DFT results

Within HSE06 + spin-orbit coupling, the junction between Al0.875Ga0.125As and GaAs0.875Sb0.125, strained to GaAs (001) is found to have a conduction-band offset (GaAs0.875Sb0.125 minus Al0.875Ga0.125As) of -0.183 eV, a valence-band offset (Al0.875Ga0.125As minus GaAs0.875Sb0.125) of -0.725 eV, a calculated bandgap of Al0.875Ga0.125As of 1.96 eV and a calculated bandgap of GaAs0.875Sb0.125 of 1.06 eV.
the junction between K0.5Na0.5TaO3 and LaAl0.75Y0.25O3, strained to SrTiO3 (001) was studied in a dielectric-dependent hybrid + spin-orbit coupling (remark: this method failed a lab check: barrier for electrons), where its conduction-band offset (LaAl0.75Y0.25O3 minus K0.5Na0.5TaO3) equals 2.56 eV.
Within HSE06 + spin-orbit coupling, InAs/AlAs0.25Sb0.75 on AlAs0.25Sb0.75(001) is found to have a conduction-band offset (AlAs0.25Sb0.75 minus InAs) of 1.23 eV, a valence-band offset (InAs minus AlAs0.25Sb0.75) of -0.0981 eV, a calculated bandgap of InAs of 0.307 eV and a calculated bandgap of AlAs0.25Sb0.75 of 1.44 eV.
Within HSE06 + spin-orbit coupling, the junction between AlAs and Al0.0625Ga0.9375As, strained to GaAs (001) is found to have a conduction-band offset (Al0.0625Ga0.9375As minus AlAs) of -0.0485 eV, a valence-band offset (AlAs minus Al0.0625Ga0.9375As) of -0.550 eV, a calculated bandgap of AlAs of 1.97 eV and a calculated bandgap of Al0.0625Ga0.9375As of 1.37 eV.
Within HSE06 + spin-orbit coupling, the junction between In0.0625Al0.9375As0.3125P0.6875 and GaP, strained to Al0.5625Ga0.4375P (001) is found to have a conduction-band offset (GaP minus In0.0625Al0.9375As0.3125P0.6875) of 0.513 eV, a valence-band offset (In0.0625Al0.9375As0.3125P0.6875 minus GaP) of -0.266 eV, a calculated bandgap of In0.0625Al0.9375As0.3125P0.6875 of 1.93 eV and a calculated bandgap of GaP of 2.18 eV.
Within HSE06 + spin-orbit coupling, the junction between Ge and Si0.59375Ge0.40625, strained to Si (001) is found to have a conduction-band offset (Si0.59375Ge0.40625 minus Ge) of -0.257 eV, a valence-band offset (Ge minus Si0.59375Ge0.40625) of 0.633 eV, a calculated bandgap of Ge of 0.455 eV and a calculated bandgap of Si0.59375Ge0.40625 of 0.831 eV.
Within a dielectric-dependent hybrid + spin-orbit coupling, β-Al0.5In0.25Ga1.25O3/β-Ga2O3 on β-Al0.25In0.25Ga1.5O3(010) is found to have a conduction-band offset (β-Ga2O3 minus β-Al0.5In0.25Ga1.25O3) of -0.246 eV, a calculated bandgap of β-Al0.5In0.25Ga1.25O3 of 5.11 eV and a calculated bandgap of β-Ga2O3 of 4.92 eV.
the junction between In0.6875Al0.3125As0.375P0.625 and InAs0.4375P0.5625, strained to InP (001) was studied in HSE06 + spin-orbit coupling, where its conduction-band offset (InAs0.4375P0.5625 minus In0.6875Al0.3125As0.375P0.625) equals -0.443 eV, its valence-band offset (In0.6875Al0.3125As0.375P0.625 minus InAs0.4375P0.5625) equals -0.215 eV, its calculated bandgap of In0.6875Al0.3125As0.375P0.625 equals 1.55 eV and its calculated bandgap of InAs0.4375P0.5625 equals 0.896 eV.
Within HSE06 + spin-orbit coupling, GaAs0.0625Sb0.9375/In0.9375Ga0.0625As on GaSb(001) is found to have a conduction-band offset (In0.9375Ga0.0625As minus GaAs0.0625Sb0.9375) of -0.787 eV, a valence-band offset (GaAs0.0625Sb0.9375 minus In0.9375Ga0.0625As) of 0.528 eV, a calculated bandgap of GaAs0.0625Sb0.9375 of 0.500 eV and a calculated bandgap of In0.9375Ga0.0625As of 0.241 eV.
CaSn0.5Ti0.5O3/Ca0.5Pb0.5Sn0.5Ti0.5O3 on SrTiO3(001) was studied in a dielectric-dependent hybrid + spin-orbit coupling (remark: this method failed a lab check: barrier for electrons), where its conduction-band offset (Ca0.5Pb0.5Sn0.5Ti0.5O3 minus CaSn0.5Ti0.5O3) equals -0.276 eV.
β-Al0.75Ga1.25O3/β-Al0.75In0.25GaO3 on β-Ga2O3(−201) was studied in a dielectric-dependent hybrid + spin-orbit coupling, where its conduction-band offset (β-Al0.75In0.25GaO3 minus β-Al0.75Ga1.25O3) equals -0.0446 eV, its calculated bandgap of β-Al0.75Ga1.25O3 equals 5.73 eV and its calculated bandgap of β-Al0.75In0.25GaO3 equals 5.53 eV.
the junction between In0.0625Ga0.9375N and Al0.5625Ga0.4375N, strained to GaN (0001) was studied in HSE06 + spin-orbit coupling, where its conduction-band offset (Al0.5625Ga0.4375N minus In0.0625Ga0.9375N) equals 0.826 eV, its calculated bandgap of In0.0625Ga0.9375N equals 2.96 eV and its calculated bandgap of Al0.5625Ga0.4375N equals 4.22 eV.
Within HSE06 + spin-orbit coupling, the junction between GaAs0.9375P0.0625 and In0.6875Ga0.3125P, strained to GaAs (001) is found to have a conduction-band offset (In0.6875Ga0.3125P minus GaAs0.9375P0.0625) of -0.0420 eV, a valence-band offset (GaAs0.9375P0.0625 minus In0.6875Ga0.3125P) of 0.358 eV, a calculated bandgap of GaAs0.9375P0.0625 of 1.35 eV and a calculated bandgap of In0.6875Ga0.3125P of 1.67 eV.
Within HSE06 + spin-orbit coupling, In0.25Ga0.75As/Al0.125Ga0.875As0.75P0.25 on GaAs(001) is found to have a conduction-band offset (Al0.125Ga0.875As0.75P0.25 minus In0.25Ga0.75As) of 0.449 eV, a valence-band offset (In0.25Ga0.75As minus Al0.125Ga0.875As0.75P0.25) of 0.254 eV, a calculated bandgap of In0.25Ga0.75As of 0.950 eV and a calculated bandgap of Al0.125Ga0.875As0.75P0.25 of 1.65 eV.
the junction between CdSe and Cd0.3125Mg0.6875S0.9375Se0.0625, strained to Zn0.375Cd0.625Se (110) was studied in HSE06 + spin-orbit coupling, where its conduction-band offset (Cd0.3125Mg0.6875S0.9375Se0.0625 minus CdSe) equals 0.705 eV, its valence-band offset (CdSe minus Cd0.3125Mg0.6875S0.9375Se0.0625) equals 0.940 eV, its calculated bandgap of CdSe equals 1.33 eV and its calculated bandgap of Cd0.3125Mg0.6875S0.9375Se0.0625 equals 2.97 eV.
Within HSE06 + spin-orbit coupling, the junction between In0.125Ga0.875P and GaAs0.1875P0.8125, strained to GaP (001) is found to have a conduction-band offset (GaAs0.1875P0.8125 minus In0.125Ga0.875P) of 0.0235 eV, a valence-band offset (In0.125Ga0.875P minus GaAs0.1875P0.8125) of -0.0874 eV, a calculated bandgap of In0.125Ga0.875P of 2.11 eV and a calculated bandgap of GaAs0.1875P0.8125 of 2.04 eV.